* InSiO3 (P-31m, No. 162): r²SCAN field gradient Vzz (O) -7.53 ×10²¹ V/m², field gradient's asymmetry (O) 0.15, quadrupole coupling size (O) 4.66 MHz, highest NQR line (O) 1.39 MHz
* La2RhIn (Pnma, No. 62): r²SCAN field gradient Vzz (In) 7.21 ×10²¹ V/m², field gradient's asymmetry (In) 0.32, quadrupole coupling size (In) 135 MHz, highest NQR line (In) 22.3 MHz
* CoFeSe2 (P-4m2, No. 115): r²SCAN+rVV10 field gradient Vzz (Se) -5.35 ×10²¹ V/m², field gradient's asymmetry (Se) 0.71
* Ni7AsP2 (I4/mmm, No. 139): r²SCAN field gradient Vzz (As) 0.43 ×10²¹ V/m², field gradient's asymmetry (As) 0.00, quadrupole coupling size (As) 3.20 MHz, highest NQR line (As) 1.60 MHz, field gradient Vzz (P) 1.17 ×10²¹ V/m², field gradient's asymmetry (P) 0.00
* YHfPd2 (P4/mmm, No. 123): r²SCAN field gradient Vzz (Y) -7.38 ×10²¹ V/m², field gradient's asymmetry (Y) 0.00, field gradient Vzz (Hf) 9.22 ×10²¹ V/m², field gradient's asymmetry (Hf) 0.00, quadrupole coupling size (Hf) 752 MHz, highest NQR line (Hf) 161 MHz
* AcAgOSe (P4/nmm, No. 129): r²SCAN field gradient Vzz (Ag) -1.30 ×10²¹ V/m², field gradient's asymmetry (Ag) 0.00, field gradient Vzz (Ac) 22.7 ×10²¹ V/m², field gradient's asymmetry (Ac) 0.00, field gradient Vzz (O) 0.40 ×10²¹ V/m², field gradient's asymmetry (O) 0.00
* CaNiSb (Pnma): r²SCAN field gradient Vzz (Ca) 0.57 ×10²¹ V/m², field gradient's asymmetry (Ca) 0.39, quadrupole coupling size (Ca) 0.563 MHz, highest NQR line (Ca) 0.119 MHz, field gradient Vzz (Ni) 2.48 ×10²¹ V/m², field gradient's asymmetry (Ni) 0.60
* Sc5Si3 (P6_3/mcm, No. 193): r²SCAN field gradient Vzz (Si) 3.27 ×10²¹ V/m², field gradient's asymmetry (Si) 0.07
* Zr6TiAl5 (Immm): r²SCAN field gradient Vzz (Ti) -1.41 ×10²¹ V/m², field gradient's asymmetry (Ti) 0.37, quadrupole coupling size (Ti) 8.40 MHz, highest NQR line (Ti) 1.77 MHz
* GdHBrCl (P-3m1): r²SCAN+rVV10 field gradient Vzz (Cl) 0.23 ×10²¹ V/m², field gradient's asymmetry (Cl) 0.03, quadrupole coupling size (Cl) 0.461 MHz, highest NQR line (Cl) 0.231 MHz
* LiPdPt6 (Fm-3m, No. 225): r²SCAN field gradient Vzz (Li) 0.00 ×10²¹ V/m², field gradient Vzz (Pd) 0.00 ×10²¹ V/m²
* Cs2Rb2BeAs2 (R-3m, No. 166): r²SCAN+rVV10 field gradient Vzz (As) -4.49 ×10²¹ V/m², field gradient's asymmetry (As) 0.00, quadrupole coupling size (As) 33.7 MHz, highest NQR line (As) 16.9 MHz
* AuSn2Bi (Cmcm, No. 63): r²SCAN+rVV10 field gradient Vzz (Bi) -11.4 ×10²¹ V/m², field gradient's asymmetry (Bi) 0.95, quadrupole coupling size (Bi) 116 MHz, highest NQR line (Bi) 17.9 MHz
* CaLa3Cu2 (Pmc2_1, No. 26): r²SCAN field gradient Vzz (Ca) -0.32 ×10²¹ V/m², field gradient's asymmetry (Ca) 0.80, quadrupole coupling size (Ca) 0.320 MHz, highest NQR line (Ca) 0.064 MHz
* Nb6CoAs2 (P-62m, No. 189): r²SCAN field gradient Vzz (Co) -2.32 ×10²¹ V/m², field gradient's asymmetry (Co) 0.00, quadrupole coupling size (Co) 23.5 MHz, highest NQR line (Co) 5.04 MHz, field gradient Vzz (As) 1.42 ×10²¹ V/m², field gradient's asymmetry (As) 0.00
* BiSc6Se3S2 (C2/m, No. 12): r²SCAN field gradient Vzz (Bi) -5.82 ×10²¹ V/m², field gradient's asymmetry (Bi) 0.21, quadrupole coupling size (Bi) 59.3 MHz, highest NQR line (Bi) 9.85 MHz, field gradient Vzz (S) -0.85 ×10²¹ V/m², field gradient's asymmetry (S) 0.74
* BaLaGa (P4/nmm, No. 129): r²SCAN field gradient Vzz (Ba) 5.19 ×10²¹ V/m², field gradient's asymmetry (Ba) 0.00, quadrupole coupling size (Ba) 29.6 MHz, highest NQR line (Ba) 14.8 MHz, field gradient Vzz (La) -4.09 ×10²¹ V/m², field gradient's asymmetry (La) 0.00
* LiMnIO6 (P312, No. 149): r²SCAN field gradient Vzz (O) 12.2 ×10²¹ V/m², field gradient's asymmetry (O) 0.85, quadrupole coupling size (O) 7.53 MHz, highest NQR line (O) 2.04 MHz
* LaY3Cu4 (P4/mmm, No. 123): r²SCAN field gradient Vzz (Cu) 1.32 ×10²¹ V/m², field gradient's asymmetry (Cu) 0.90, quadrupole coupling size (Cu) 7.02 MHz, highest NQR line (Cu) 3.95 MHz
* LaYC (Pmmn): r²SCAN+rVV10 field gradient Vzz (C) -0.68 ×10²¹ V/m², field gradient's asymmetry (C) 0.94
* Na2SrOsCl8 (P2/m, No. 10): r²SCAN+rVV10 field gradient Vzz (Na) 0.43 ×10²¹ V/m², field gradient's asymmetry (Na) 0.07, quadrupole coupling size (Na) 1.09 MHz, highest NQR line (Na) 0.546 MHz, field gradient Vzz (Sr) -9.31 ×10²¹ V/m², field gradient's asymmetry (Sr) 0.96
* SrCe2Se2F4 (I4/mmm, No. 139): r²SCAN field gradient Vzz (F) -2.24 ×10²¹ V/m², field gradient's asymmetry (F) 0.68
* In3Sn (P4/mmm, No. 123): r²SCAN field gradient Vzz (Sn) -2.38 ×10²¹ V/m², field gradient's asymmetry (Sn) 0.00
* C19H11Cl2CuN3OS2 (P-1, No. 2): r²SCAN+rVV10 field gradient Vzz (Cu) -13.8 ×10²¹ V/m², field gradient's asymmetry (Cu) 0.04, quadrupole coupling size (Cu) 73.6 MHz, highest NQR line (Cu) 36.8 MHz, field gradient Vzz (O) 14.5 ×10²¹ V/m², field gradient's asymmetry (O) 0.38